{"formula": "orthorhombic Si1 Y6 Zn5", "sg": "Cmmm", "xc": "DFT-r2SCAN", "real permittivity ε′ at 633 nm": 1.4, "absorptive part ε2 of the complex permittivity for 633 nm light": 22}
{"formula": "tetragonal Cr1 In5 Mg1", "sg": "P4/mmm", "xc": "DFT-r2SCAN", "real permittivity ε′ at 633 nm": -18, "absorptive part ε2 of the complex permittivity for 633 nm light": 25}
{"formula": "orthorhombic B1 Pt2 Rh1", "sg": "Pmmn", "xc": "DFT-r2SCAN", "real permittivity ε′ at 633 nm": -11, "absorptive part ε2 of the complex permittivity for 633 nm light": 17}
{"formula": "orthorhombic Nb1 Ru6 Y5", "sg": "Immm", "xc": "DFT-r2SCAN", "real permittivity ε′ at 633 nm": 1.6, "absorptive part ε2 of the complex permittivity for 633 nm light": 18}
{"formula": "tetragonal Au1 Cu5 Ge2", "sg": "I4/mmm", "xc": "DFT-r2SCAN", "real permittivity ε′ at 633 nm": -14, "absorptive part ε2 of the complex permittivity for 633 nm light": 6.2}
{"formula": "cubic La1 Sb3", "sg": "Pm-3m", "xc": "r2SCAN+rVV10", "real permittivity ε′ at 633 nm": -11, "absorptive part ε2 of the complex permittivity for 633 nm light": 25}
{"formula": "Y4AuC2Sb", "sg": "P-6m2", "xc": "DFT-r2SCAN", "real permittivity ε′ at 633 nm": 8.2, "absorptive part ε2 of the complex permittivity for 633 nm light": 14}
{"formula": "orthorhombic Ge2 Na1 Pd3", "sg": "Imma", "xc": "DFT-r2SCAN", "real permittivity ε′ at 633 nm": -0.17, "absorptive part ε2 of the complex permittivity for 633 nm light": 16}
{"formula": "monoclinic C5 Ta2 Ti4", "sg": "C2/m", "xc": "DFT-r2SCAN", "real permittivity ε′ at 633 nm": 3.3, "absorptive part ε2 of the complex permittivity for 633 nm light": 19}
{"formula": "tetragonal Ag1 In1 Pt2", "sg": "P4/mmm", "xc": "DFT-r2SCAN", "real permittivity ε′ at 633 nm": -5.7, "absorptive part ε2 of the complex permittivity for 633 nm light": 20}
{"formula": "Sr2Zn3In4Sn", "sg": "P-4m2", "xc": "DFT-r2SCAN", "real permittivity ε′ at 633 nm": -2.8, "absorptive part ε2 of the complex permittivity for 633 nm light": 26}
{"formula": "monoclinic P1 Se5 Zr4", "sg": "C2/m", "xc": "DFT-r2SCAN", "real permittivity ε′ at 633 nm": 2.2, "absorptive part ε2 of the complex permittivity for 633 nm light": 16}
{"formula": "rhombohedral tin triphosphide", "sg": "R-3m", "xc": "DFT-r2SCAN", "real permittivity ε′ at 633 nm": 12, "absorptive part ε2 of the complex permittivity for 633 nm light": 11}
{"formula": "monoclinic Mg11 Y1 Zn1", "sg": "C2/m", "xc": "DFT-r2SCAN", "real permittivity ε′ at 633 nm": -25, "absorptive part ε2 of the complex permittivity for 633 nm light": 24}
{"formula": "orthorhombic Al9 Pt3 Sr2", "sg": "Cmcm", "xc": "DFT-r2SCAN", "real permittivity ε′ at 633 nm": 20, "absorptive part ε2 of the complex permittivity for 633 nm light": 24}
{"formula": "rhombohedral C3 N1 Se4 Y8", "sg": "R-3m", "xc": "DFT-r2SCAN", "real permittivity ε′ at 633 nm": 9.1, "absorptive part ε2 of the complex permittivity for 633 nm light": 5.8}
{"formula": "Pa4OsRh3", "sg": "Pmm2", "xc": "DFT-r2SCAN", "real permittivity ε′ at 633 nm": 6.2, "absorptive part ε2 of the complex permittivity for 633 nm light": 25}
{"formula": "hexagonal Hf4 N3 Zn1", "sg": "P63/mmc", "xc": "DFT-r2SCAN", "real permittivity ε′ at 633 nm": -5.6, "absorptive part ε2 of the complex permittivity for 633 nm light": 18}
{"formula": "monoclinic Hf1 Ni1 Zr1", "sg": "Cm", "xc": "DFT-r2SCAN", "real permittivity ε′ at 633 nm": -2.8, "absorptive part ε2 of the complex permittivity for 633 nm light": 25}
{"formula": "hexagonal Au1 Hf4 N2 P1", "sg": "P-6m2", "xc": "DFT-r2SCAN", "real permittivity ε′ at 633 nm": -3.5, "absorptive part ε2 of the complex permittivity for 633 nm light": 21}
{"formula": "orthorhombic Ni1 O1 Ti3", "sg": "Cmcm", "xc": "DFT-r2SCAN", "real permittivity ε′ at 633 nm": -2.7, "absorptive part ε2 of the complex permittivity for 633 nm light": 22}
{"formula": "BaNiGa", "sg": "P21/c", "xc": "DFT-r2SCAN", "real permittivity ε′ at 633 nm": 0.05, "absorptive part ε2 of the complex permittivity for 633 nm light": 12}
{"formula": "tetragonal B2 Hf2 Ru5 Ta1", "sg": "P4/mbm", "xc": "DFT-r2SCAN", "real permittivity ε′ at 633 nm": 23, "absorptive part ε2 of the complex permittivity for 633 nm light": 25}
{"formula": "rhombohedral Cr1 Ta12", "sg": "R-3m", "xc": "DFT-r2SCAN", "real permittivity ε′ at 633 nm": -3.0, "absorptive part ε2 of the complex permittivity for 633 nm light": 34}